First-principles data

Calculations on NaCa2Mg8Rh4 (I4/mmm) with DFT (r2SCAN) yield a density of 4.04 g cm⁻³, a formation energy ΔE_cp relative to the most competing phases of 85 meV atom⁻¹, a cohesive energy per atom of 3.01 eV atom⁻¹ and a total DOS at the Fermi energy of 0.43 per eV per atom.

With hybrid DFT (HSE06), we obtain for Cu2Zn7Se8 (Imm2) a calculated E_g (direct) of 1.50 eV.

Calculations on PtHg2Bi intermetallic (Cmce) with DFT (r2SCAN) yield a magnetic moment per atom of 0.0 μB per atom.

With DFT (r2SCAN), we obtain for Ba8O15 (I4mm) a density of 5.63 g cm⁻³, a formation energy ΔE_cp relative to the most competing phases of 4 meV atom⁻¹ and a cohesive energy per atom of 4.70 eV atom⁻¹.

With an estimate of Ce³⁺'s light (r2SCAN+U ΔSCF and a learned potential's force constants, scaled to measurement), we obtain for potassium lithium gadolinium hydride (K2LiGdH6) (Fm-3m) (remark: in a strongly distorted host) an estimated Ce³⁺ 5d→4f emission energy of 1.85 eV.

Calculations on a neutral missing N atom in zinc molybdenum nitride (ZnMoN2) (P63mc) (N-rich limit) with DFT (r2SCAN) yield a formation energy E_f of 2.7 eV.

With DFT-PBEsol, we obtain for MgNiIrIn intermetallic (F-43m) a calculated bandgap energy of 0.0 eV.

With a search for surface states (r2SCAN+rVV10), we obtain for Mg2ZnBeTe4 (Pm) (remark: may differ on a face or cut of like energy) a calculated extent of unoccupied surface states into the band gap of 0.00 eV, a calculated in-gap extent of occupied surface states above the bulk VBM of 0.00 eV and a calculated total in-gap energy width of surface states of 0.00 eV.

Calculations on Ca2Co2MgNa2Si2 (I4mm) with r2SCAN+rVV10 yield a density of 2.63 g cm⁻³, a formation energy ΔE_cp relative to the most competing phases of 47 meV atom⁻¹, a cohesive energy per atom of 3.42 eV atom⁻¹ and a total DOS at the Fermi energy of 0.54 per eV per atom.

With DFT (r2SCAN), we obtain for TaPt9In2 intermetallic (P-3m1) a density of 18.78 g cm⁻³, a formation energy ΔE_cp relative to the most competing phases of 10 meV atom⁻¹, a cohesive energy per atom of 5.91 eV atom⁻¹ and a total DOS at the Fermi energy of 0.39 per eV per atom.

With HSEsol, we obtain for yttrium protactinium oxide (YPaO4) (C2/m) an E_form of -4.0 eV atom⁻¹.

With DFT (r2SCAN), we obtain for lanthanum hafnium tantalum oxide (LaHfTaO6) (P312) a static dielectric constant κ of 24.

Calculations on Sb15Sc16Te (Im-3m) with r2SCAN+rVV10 yield an E_form of -1.2 eV atom⁻¹.

With r2SCAN+rVV10, we obtain for potassium sodium copper telluride (K6NaCu7Te7) (P63/m) an E_form of -0.7 eV atom⁻¹.

Calculations on thorium cobalt silicide (Th2CoSi3) (Fmmm) with DFT (r2SCAN) yield a V/N of 20 Å3/atom.

With DFT (r2SCAN), we obtain for a (111) slab of barium silver silicide (Ba4Ag3Si20) (P-43n) a surface energy of 0.9 J/m².

Calculations on an interstitial O atom in titanium ruthenium germanide (TiRuGe) (Pnma) with DFT (r2SCAN) yield an O binding energy (one added atom) of 2.18 eV, an effective volume of one added oxygen atom of 7.5 Å^3 and a change in total magnetization of the cell upon insertion of one O atom of 0.00 μ_B.

Calculations on NbO5Sb (Cc) with r2SCAN+rVV10 yield an electron self-trapping energy of 0.31 eV and a self-trapped electron level depth of 1.01 eV.

Calculations on W2Co3Si (P63/mmc) with DFT (r2SCAN) yield a root mean square Fermi velocity of 2.11 10⁵ m/s, an ω_p,a of 2.66 eV, a plasma energy along the b direction of 2.66 eV and a c-axis plasma frequency of 3.32 eV.

Calculations on bixbyite-type O3V2 with DFT (r2SCAN) yield a density of 4.86 g cm⁻³, a formation energy ΔE_cp relative to the most competing phases of 24 meV atom⁻¹, a cohesive energy per atom of 6.20 eV atom⁻¹ and a total DOS at the Fermi energy of 0.56 per eV per atom. In the lab, O3V2 (R-3c) shows a density of 4.87 g/cm³ (293 K) and a cohesive energy of 6.21 eV per atom (heats of formation).

With rev-vdW-DF2, we obtain for KO3Sb (R-3) a density of 4.44 g cm⁻³ and a formation energy ΔE_cp relative to the most competing phases of -84 meV atom⁻¹.

With DFT (r2SCAN), we obtain for Cl2S2Ta (P-1) an elastic shear modulus of 13 GPa and a Young modulus of 33 GPa.

Calculations on hafnium thallium telluride (Hf5Tl2Te2) (I4/mmm) with r2SCAN+rVV10 yield a density of 11.68 g cm⁻³, a formation energy ΔE_cp relative to the most competing phases of 72 meV atom⁻¹, a cohesive energy per atom of 5.13 eV atom⁻¹ and a total DOS at the Fermi energy of 0.62 per eV per atom.

Calculations on a (100) slab of La2Tm3Ru2 intermetallic (C2/c) with DFT-PBEsol yield a surface energy of 1.1 J/m².